Relaxed structures from a DFT study of these cases:
- the reaction Co(hfac)* + Hhfac(g) → Co(hfac)2* + 0.5 H2(g) at the added Co atom (originally bonded to 3 Co) on Co(0001) with an adatom
- the reaction Co(hfac)2* → Co(hfac)2(g) at the added Co atom (originally bonded to 3 Co) on Co(0001) with an adatom
- the reaction Co* + 2 Hhfac(g) → Co(hfac)2(g) + H2(g) at the added Co atom (originally bonded to 3 Co) on Co(0001) with an adatom
- the etch reaction Co(s) + 2 Hhfac(g) → Co(hfac)2(g) + H2(g) of bulk Co (P63/mmc)
- the added Co atom (originally bonded to 3 Co) carrying 1 hfac on Co(0001) with an adatom
- the added Co atom (originally bonded to 3 Co) carrying 2 hfac on Co(0001) with an adatom

They can include metastable forms and reference structures, such as a clean host or a free molecule. Learned potentials proposed many of the starting structures, and made any amorphous part.

A slab (C10Co76F12H2O4, net moment 132.9 μB), relaxed in r2SCAN+rVV10 with the first 25 atoms held:
104
Lattice="12.3167 0 0 6.1583 10.6666 0 0 0 25" pbc="T T F"
Co 0 0 6
Co 2.463 0 6
Co 4.927 0 6
Co 7.39 0 6
Co 9.853 0 6
Co 1.232 2.133 6
Co 3.695 2.133 6
Co 6.158 2.133 6
Co 8.622 2.133 6
Co 11.085 2.133 6
Co 2.463 4.267 6
Co 4.927 4.267 6
Co 7.39 4.267 6
Co 9.853 4.267 6
Co 12.317 4.267 6
Co 3.695 6.4 6
Co 6.158 6.4 6
Co 8.622 6.4 6
Co 11.085 6.4 6
Co 13.548 6.4 6
Co 4.927 8.533 6
Co 7.39 8.533 6
Co 9.853 8.533 6
Co 12.317 8.533 6
Co 14.78 8.533 6
Co 4.922 1.443 7.938
Co 7.355 1.421 7.95
Co 9.82 1.397 7.909
Co 12.287 1.394 7.93
Co 13.516 3.515 7.926
Co 3.658 3.573 7.929
Co 6.141 3.579 7.942
Co 4.898 5.69 7.932
Co 7.355 5.695 7.943
Co 9.888 5.681 7.918
Co 14.758 5.668 7.945
Co 8.604 7.835 7.888
Co 13.536 7.808 7.942
Co 16.005 7.807 7.931
Co 17.234 9.942 7.92
Co 9.887 10.006 7.923
Co 12.3 9.952 7.906
Co 2.464 1.419 7.957
Co 11.038 3.538 7.958
Co 8.591 3.576 7.987
Co 12.298 5.66 7.96
Co 6.158 7.812 7.977
Co 11.11 7.812 7.979
Co 7.425 9.93 7.985
Co 14.755 9.926 7.952
Co 8.716 6.33 9.798
Co 9.791 8.573 9.791
Co 7.494 0.066 9.936
Co 9.893 0.061 9.871
Co 1.227 2.089 9.892
Co 3.71 2.102 9.91
Co 6.182 2.161 9.903
Co 8.63 2.188 9.913
Co 11.11 2.17 9.893
Co 2.437 4.216 9.886
Co 4.884 4.194 9.887
Co 12.328 4.298 9.889
Co 3.696 6.354 9.87
Co 13.592 6.411 9.89
Co 17.226 8.534 9.893
Co 14.825 8.552 9.876
Co 6.179 10.629 9.873
Co 5.046 0.062 10.027
Co 12.411 8.614 10.014
Co 7.315 4.242 10.14
Co 9.877 4.281 10.077
Co 6.085 6.29 10.058
Co 11.202 6.498 10.097
Co 7.317 8.402 10.055
Co 8.583 10.625 10.055
O 9.466 9.582 11.617
O 9.119 5.45 11.653
Co 9.288 7.518 11.814
C 7.991 4.728 11.945
C 6.435 6.816 11.947
C 12.132 8.186 11.938
C 11.895 9.625 11.89
C 10.607 10.299 11.871
C 6.693 5.379 11.961
O 11.167 7.231 12.044
O 7.399 7.781 11.991
H 12.69 10.215 12.342
H 5.911 4.796 12.438
F 13.703 6.513 12.533
F 17.18 8.5 12.497
F 3.172 1.467 12.692
F 4.211 6.438 12.742
F 14.38 8.577 12.663
F 9.336 2.968 12.801
C 5.277 7.256 12.827
C 13.307 7.773 12.81
C 4.205 0.648 12.969
C 8.273 3.748 13.067
F 5.278 1.411 13.199
F 7.232 2.952 13.322
F 3.9 0.014 14.118
F 5.644 7.298 14.114
F 12.969 7.8 14.106
F 8.559 4.424 14.198

A slab (C10Co76F12H2O4, net moment 132.9 μB), relaxed in r2SCAN+rVV10 with the first 25 atoms held:
104
Lattice="12.3167 0 0 6.1583 10.6666 0 0 0 25" pbc="T T F"
Co 0 0 6
Co 2.463 0 6
Co 4.927 0 6
Co 7.39 0 6
Co 9.853 0 6
Co 1.232 2.133 6
Co 3.695 2.133 6
Co 6.158 2.133 6
Co 8.622 2.133 6
Co 11.085 2.133 6
Co 2.463 4.267 6
Co 4.927 4.267 6
Co 7.39 4.267 6
Co 9.853 4.267 6
Co 12.317 4.267 6
Co 3.695 6.4 6
Co 6.158 6.4 6
Co 8.622 6.4 6
Co 11.085 6.4 6
Co 13.548 6.4 6
Co 4.927 8.533 6
Co 7.39 8.533 6
Co 9.853 8.533 6
Co 12.317 8.533 6
Co 14.78 8.533 6
Co 4.922 1.443 7.938
Co 7.356 1.422 7.95
Co 9.821 1.398 7.908
Co 12.288 1.394 7.93
Co 13.516 3.515 7.926
Co 3.658 3.573 7.929
Co 6.141 3.579 7.942
Co 4.898 5.69 7.932
Co 7.355 5.695 7.943
Co 9.888 5.681 7.918
Co 14.758 5.668 7.945
Co 8.604 7.835 7.888
Co 13.536 7.808 7.942
Co 16.005 7.807 7.931
Co 17.234 9.942 7.92
Co 9.887 10.006 7.923
Co 12.301 9.952 7.906
Co 2.464 1.419 7.957
Co 11.038 3.538 7.958
Co 8.591 3.577 7.987
Co 12.298 5.66 7.96
Co 6.158 7.812 7.977
Co 11.11 7.812 7.979
Co 7.425 9.93 7.985
Co 14.755 9.927 7.951
Co 8.717 6.329 9.797
Co 9.791 8.572 9.791
Co 7.493 0.066 9.936
Co 9.893 0.062 9.871
Co 1.227 2.089 9.892
Co 3.709 2.102 9.91
Co 6.182 2.16 9.903
Co 8.629 2.188 9.913
Co 11.11 2.17 9.894
Co 2.437 4.216 9.886
Co 4.884 4.194 9.887
Co 12.328 4.298 9.889
Co 3.696 6.353 9.87
Co 13.593 6.411 9.889
Co 17.226 8.534 9.893
Co 14.825 8.552 9.876
Co 6.179 10.629 9.873
Co 5.045 0.062 10.027
Co 12.411 8.614 10.014
Co 7.314 4.241 10.14
Co 9.877 4.281 10.077
Co 6.085 6.29 10.058
Co 11.202 6.498 10.097
Co 7.317 8.402 10.055
Co 8.583 10.625 10.055
O 9.465 9.582 11.617
O 9.119 5.45 11.653
Co 9.288 7.518 11.814
C 7.99 4.728 11.946
C 6.435 6.816 11.947
C 12.132 8.186 11.938
C 11.895 9.625 11.89
C 10.606 10.299 11.871
C 6.693 5.379 11.961
O 11.167 7.231 12.044
O 7.399 7.781 11.991
H 12.689 10.215 12.342
H 5.911 4.795 12.438
F 13.703 6.513 12.533
F 17.18 8.5 12.497
F 3.171 1.466 12.692
F 4.211 6.438 12.741
F 14.38 8.577 12.662
F 9.337 2.969 12.802
C 5.277 7.255 12.827
C 13.307 7.773 12.81
C 4.205 0.648 12.969
C 8.273 3.748 13.067
F 5.277 1.412 13.198
F 7.232 2.95 13.321
F 3.901 0.014 14.118
F 5.644 7.298 14.114
F 12.97 7.801 14.106
F 8.557 4.423 14.198

A slab (C10Co76F12H2O4, net moment 132.9 μB), relaxed in r2SCAN+rVV10 with the first 25 atoms held:
104
Lattice="12.3167 0 0 6.1583 10.6666 0 0 0 25" pbc="T T F"
Co 0 0 6
Co 2.463 0 6
Co 4.927 0 6
Co 7.39 0 6
Co 9.853 0 6
Co 1.232 2.133 6
Co 3.695 2.133 6
Co 6.158 2.133 6
Co 8.622 2.133 6
Co 11.085 2.133 6
Co 2.463 4.267 6
Co 4.927 4.267 6
Co 7.39 4.267 6
Co 9.853 4.267 6
Co 12.317 4.267 6
Co 3.695 6.4 6
Co 6.158 6.4 6
Co 8.622 6.4 6
Co 11.085 6.4 6
Co 13.548 6.4 6
Co 4.927 8.533 6
Co 7.39 8.533 6
Co 9.853 8.533 6
Co 12.317 8.533 6
Co 14.78 8.533 6
Co 2.464 1.42 7.947
Co 4.921 1.44 7.944
Co 9.845 1.396 7.949
Co 12.288 1.405 7.937
Co 8.629 3.534 7.936
Co 11.065 3.512 7.924
Co 13.52 3.542 7.943
Co 3.702 3.57 7.945
Co 4.928 5.663 7.947
Co 7.382 5.689 7.902
Co 14.783 5.671 7.944
Co 8.614 7.827 7.901
Co 13.545 7.802 7.941
Co 16.023 7.802 7.934
Co 12.314 9.943 7.9
Co 17.247 9.946 7.926
Co 7.354 1.409 7.952
Co 6.141 3.57 7.951
Co 9.865 5.688 7.973
Co 12.283 5.694 7.966
Co 6.176 7.815 7.963
Co 11.097 7.82 7.985
Co 14.776 9.919 7.958
Co 7.425 9.95 7.993
Co 9.882 9.998 7.954
Co 9.77 8.533 9.832
Co 7.467 0.044 9.94
Co 12.311 0.028 9.892
Co 9.873 0.059 9.913
Co 1.23 2.121 9.89
Co 3.706 2.124 9.908
Co 6.166 2.182 9.928
Co 8.634 2.152 9.922
Co 11.105 2.201 9.948
Co 2.45 4.236 9.894
Co 7.385 4.266 9.886
Co 9.861 4.315 9.917
Co 12.286 4.317 9.894
Co 3.702 6.38 9.899
Co 6.102 6.354 9.907
Co 8.549 6.385 9.889
Co 13.56 6.393 9.894
Co 14.805 8.536 9.881
Co 17.222 8.547 9.909
Co 5.046 0.049 10.003
Co 4.906 4.253 9.976
Co 7.301 8.509 9.964
Co 12.391 8.566 9.989
Co 8.601 10.645 10.059
Co 11.029 6.446 10.235
O 9.474 9.573 11.601
C 10.622 10.288 11.842
Co 9.132 7.463 11.936
C 12.103 8.159 11.913
C 11.903 9.605 11.853
O 11.098 7.25 12.048
H 12.709 10.181 12.304
F 13.666 6.47 12.511
F 14.349 8.532 12.639
F 3.227 1.478 12.674
O 7.446 8.091 12.712
F 17.224 8.94 12.71
O 8.921 5.681 12.817
C 13.271 7.733 12.788
C 4.268 0.663 12.927
F 8.185 2.981 12.961
F 5.357 1.432 13.088
C 6.581 7.347 13.265
C 7.881 5.29 13.403
C 6.694 6.003 13.6
C 5.298 8.084 13.672
F 4.282 7.247 13.913
C 7.984 3.861 13.961
F 4.016 0.064 14.105
H 5.865 5.517 14.09
F 12.934 7.761 14.083
F 6.882 3.482 14.618
F 9.021 3.77 14.798
F 5.518 8.802 14.781
